r2SCAN predicts that Ti5Ge2N8 in R-3m has a shear modulus of 94 GPa and a Young's modulus of 226 GPa.
r2SCAN+rVV10 predicts that Ga7GeAs3S4 in R3m has a shear modulus of 40 GPa and a Young's modulus of 98 GPa.
r2SCAN gives NaAl4W3Re4O27 in P21 a shear modulus of 91 GPa and a Young's modulus of 225 GPa.
r2SCAN gives ScHf5N5 in C2/m a shear modulus of 143 GPa and a Young's modulus of 357 GPa.
r2SCAN predicts that BaPt₂S₃ in P4₁2₁2 has a shear modulus of 13 GPa and a Young's modulus of 37 GPa.
r2SCAN predicts that As₂Zn in P2₁/c has a shear modulus of 35 GPa and a Young's modulus of 89 GPa.
r2SCAN+rVV10 gives CuTeSeI in P21/c a shear modulus of 11 GPa and a Young's modulus of 27 GPa.
r2SCAN predicts that Co₃Fe₄ in I4/mmm has a shear modulus of 110 GPa and a Young's modulus of 279 GPa.
r2SCAN gives RuGa3 in P42/mnm a shear modulus of 71 GPa and a Young's modulus of 178 GPa.
r2SCAN predicts that C₃ReW₂ in P6̄2c has a shear modulus of 304 GPa and a Young's modulus of 734 GPa.
r2SCAN predicts that B₅BeZr₃ in P6̄2m has a shear modulus of 218 GPa and a Young's modulus of 491 GPa.
r2SCAN predicts that Rb₇Se₉Th₂ in P2/m has a shear modulus of 11 GPa and a Young's modulus of 29 GPa.
r2SCAN+rVV10 predicts that Cs₂Ir₂PtTe₆ in P3̄1m has a shear modulus of 22 GPa and a Young's modulus of 55 GPa.
PBEsol predicts that K₂O₂Pd in Immm has a shear modulus of 19 GPa and a Young's modulus of 53 GPa.
r2SCAN predicts that VZr in Pm3̄m has a shear modulus of 51 GPa and a Young's modulus of 131 GPa.
r2SCAN+U gives Cu₂MgO₁₂Ta₂Ti₂ in Pnnn a shear modulus of 117 GPa and a Young's modulus of 299 GPa.
r2SCAN predicts that BaPtO3 in P63cm has a shear modulus of 39 GPa and a Young's modulus of 100 GPa.
r2SCAN gives C₂Hf₃N in Immm a shear modulus of 207 GPa and a Young's modulus of 491 GPa.
r2SCAN+rVV10 predicts that Al₂GaZn in P4/mmm has a shear modulus of 22 GPa and a Young's modulus of 61 GPa.
r2SCAN+rVV10 predicts that BiS₃SbSe in C2/m has a shear modulus of 15 GPa and a Young's modulus of 39 GPa.
r2SCAN+rVV10 gives Ca2MgTe3 in P-3m1 a shear modulus of 27 GPa and a Young's modulus of 68 GPa.
r2SCAN+rVV10 gives CuMg₂Se₆ in P2₁/c a shear modulus of 27 GPa and a Young's modulus of 69 GPa.
r2SCAN+rVV10 predicts that Ca₂N₆Sn₃Sr in P3̄m1 has a shear modulus of 98 GPa and a Young's modulus of 243 GPa.
r2SCAN gives Mg₅Sr in P6/mmm a shear modulus of 22 GPa and a Young's modulus of 54 GPa.
r2SCAN+rVV10 gives As₂BaCaIn₄P₂ in P3̄m1 a shear modulus of 35 GPa and a Young's modulus of 86 GPa.
r2SCAN gives CrIrMgS₄ in Imma a shear modulus of 37 GPa and a Young's modulus of 100 GPa.
r2SCAN+rVV10 predicts that Pt₃Te₄ in P3̄m1 has a shear modulus of 22 GPa and a Young's modulus of 59 GPa.
r2SCAN+rVV10 gives HgSnTe₄Zn in I4̄ a shear modulus of 16 GPa and a Young's modulus of 40 GPa.
r2SCAN+rVV10 gives Cs4SnTe4 in P-43n a shear modulus of 5 GPa and a Young's modulus of 12 GPa.
r2SCAN predicts that YFe3RhAs12 in P21/m has a shear modulus of 95 GPa and a Young's modulus of 230 GPa.
r2SCAN predicts that IrSbTe in P213 has a shear modulus of 89 GPa and a Young's modulus of 218 GPa.
r2SCAN predicts that Sr2HfO4 in Pbam has a shear modulus of 63 GPa and a Young's modulus of 161 GPa.